First-principles data

r2SCAN run on V2Pt9Ag [P4/mmm], neutral silver-on-platinum antisite (site 3 of 4), 24-atom simulation cell finished: average outward movement of the atoms coordinating the defect site = 0.012 angstrom, displacement d_max of the most displaced host atom = 0.040 angstrom
r2SCAN+rVV10 run on Ta4SeS11 [Pm] finished: strong-absorption edge at α = 10 × 10⁴ cm⁻¹ = 1.486 eV, optical reflectance for 589 nm light = 40.71 %, real part of the complex refractive index at 589 nm = 4.288, k at 589 nm = 0.984, real part of the complex refractive index at 193 nm = 1.992, k at 193 nm = 2.316
r2SCAN run on V5Al [Cmmm], (100) surface plane, 6.4 Å thick layer finished: work function Φ = 5.05 eV
HSE06 run on Rb2HfCl6 [R-3] finished: theoretical band gap = 5.44 eV
LDA run on LaNi2In [Pmma], magnesium dopant on an indium site, 1/8 substitution (remark: doubtful: it includes the strain energy of another functional's geometry) finished: energy of substitution = 0.63 eV
EV93 run on MgZn5O6 [C2/m], (100) surface plane, 6.4 Å thick layer finished: theoretical band gap = 1.04 eV
HSE06 run on RhIn4 [P2/m], neutral interstitial indium, In-rich environment, 30 atoms per supercell (remark: doubtful: it includes the strain energy of another functional's geometry) finished: formation enthalpy = 0.62 eV
HSE06+D3(BJ) run on HfZrSe3Te [P-3m1], arsenic dopant on a selenium site (site 1 of 3), 1/18 substitution finished: near-Fermi-level density of states (DOS, window half-width ≈ 0.4 eV) = 0.132 states/eV per atom